Simulation summary

Formula; System; Theory; Remark; Result
Si dangling bond back-bonded to two Si and one O near the Al2O3/Si(001) interface; 0.6 Å into the Si from interface 2, the lower (001) face of Si against Al2O3, total charge +1, reaction: Si-H + H on an anion → bare Si + H2; r2SCAN meta-GGA; "one path at one site in one model; the reactants have a lower arrangement; the same calculation in HSE06 missed its lab check"; IS energy vs. isolated DB⁰ + H2(g) + h⁺ at the Si VBM 0.00 eV
a Si dangling bond (backed by three O) near the interface of SiO2 on Si(001) (model 3); 3.6 Å into the amorphous SiO2 from interface 2, total charge +1, reaction: Si-H + H on an anion → bare Si + H2; HISS; "one path at one site in one model; the same calculation in HSE06 missed its lab check"; "IS energy vs. isolated DB⁰ + H2(g) + h⁺ at the Si VBM -0.97 eV; energy of the activated complex (ref. neutral DB alone, H2(g) and one hole at the Si VB edge) -0.12 eV; final-state energy EFS measured from the separated neutral dangling bond, gas-phase H2 and hole at the top of the Si valence band -0.55 eV"
a Si dangling bond (backed by two Si and one O) near the interface of HfO2/SiO2 on Si(001); 0.6 Å into the Si from interface 1, the upper (001) face of Si against SiO2, total charge +1, reaction: Si-H + H in a bond of the channel → bare Si + H2; HSE06 hybrid DFT; "one path at one site in one model; the reactants have a lower arrangement; this method missed its lab check"; IS energy vs. isolated DB⁰ + H2(g) + h⁺ at the Si VBM -0.51 eV
Si dangling bond back-bonded to two Si and one O near the HfO2/Si(001) interface; 0.4 Å into the Si from interface 1, the upper (001) face of Si against HfO2, total charge +1, reaction: among the atoms of Si-H + H in a bond of the channel, a step that breaks Si-H, Si-O and Si-H and forms Si-Si, Si-H, O-H and Hf-O; HISS; "one path at one site in one model; not checked against measurements"; "IS energy vs. isolated DB⁰ + H2(g) + h⁺ at the Si VBM -2.87 eV; final-state energy EFS measured from the separated neutral dangling bond, gas-phase H2 and hole at the top of the Si valence band -1.97 eV"